DFT results

SnSSe (C2/m) was studied in DFT-LDA, where its volume per atom equals 23.8 A^3/atom.
Zr4AuP(101) (P4/mcc, tetragonal) (8.3 Å film) was studied in GGA-PBE, where its electron work function equals 2.99 eV.
Within GGA-PBEsol, InGaO3(0001) (R-3, rhombohedral) (14.1 Å film) is found to have an IP of 6.22 eV.
Within r²SCAN+D3(BJ), a sheet of In2SeS (R3m, rhombohedral) (1 layer) (remark: doubtful) is found to have an EA of 4.41 eV.
Within PET-OMAD-S (machine-learned potential), HfZrN2 (P4/mmm) (remark: without LO-TO splitting) is found to have a highest optical phonon frequency at Γ of 524 1/cm.
A sheet of Pt3TeS2Se3 was studied in DFT-LDA (remark: doubtful: it includes the strain energy of another functional's geometry), where its mixing enthalpy ΔH_mix with respect to PtSSe and PtTeSe in the same 2D structure equals -8.951 meV atom⁻¹.
Within GGA-PBEsol, Ga4Al2SbAs5 (Cm, monoclinic) is found to have an energy of mixing ΔE_mix (reference states: Ga2AlSb3 and Ga2AlAs3, both in space group Cm) of 15.07 meV atom⁻¹.
SnGeTeSe (P1) was studied in GGA-PBE, where its density equals 5.648 g/cc, its average nearest-neighbour interatomic distance equals 2.754 Å, its a-axis length equals 6.174 Å, its unit-cell parameter b equals 6.184 Å, its cell length c equals 7.418 Å and its average bond length from Te to its 6 closest atoms equals 3.121 Å.
The (010) surface of TaW3 (Cmmm) (4.5 Å film) was studied in vdW-DF-C09, where its electron work function equals 4.52 eV.
In the lab, bulk SiC (cubic, F-43m) shows a smallest direct gap of 6.0 eV (300 K). zinc-blende SiC(110) (9.2 Å film, hydrogen-capped) was studied in HSE, where its computed lowest direct band-gap energy E_dir equals 2.979 eV.
Ge5Si(010) (Imm2, orthorhombic) (6.0 Å film, hydrogen-capped) was studied in GGA-PBE, where its EA equals 3.44 eV.
Within GGA-PBE, a neutral vacancy on the Mo sublattice in Ta2WMoN4 (P-6m2, hexagonal) (32-atom cell) is found to have an average outward displacement of the defect's nearest neighbors of 0.046 Å and a maximum atomic displacement in the host lattice of 0.220 Å.